a free-standing (001) film of 6 cation layers cut from polar orthorhombic (Pca21) Hf0.5Zr0.5O2, polar axis c, Hf and Zr in alternate planes, with 3 H2O taken up on each face and 1 × (H⁺ taken off on the positive face and H⁺ added on the negative face) per 26 Å² cell; one-shot HSE06 on r2SCAN+rVV10 orbitals and geometries (remark: not checked against measurements; some molecules are loosely bound and turn easily; sensitive to the arrangement of H; the k-mesh can miss a band edge); χ (bulk CBM, P⁺ surface) 1.27 eV; depth of the bulk conduction band minimum below the vacuum level of the negative polar face 0.33 eV
suspended 12-cation-layer-thick membrane cut parallel to the (100) plane of polar orthorhombic HfO₂ (Pmn2_1), indexed on a 3.4 × 5.1 × 3.8 Å cell, bare; r2SCAN+rVV10 (remark: not checked against measurements; the k-mesh can miss a band edge); bulk-referenced electron affinity (average of the two surfaces) 1.46 eV
free-standing (010) slab of polar orthorhombic (Pca21) ZrO₂ with 6 cation layers, polar axis c, with 2 NH3 taken up on each face per 27 Å² cell; r2SCAN+rVV10 (remark: not checked against measurements; sensitive to the arrangement of H; the k-mesh can miss a band edge); bulk-referenced electron affinity (average of the two surfaces) 0.95 eV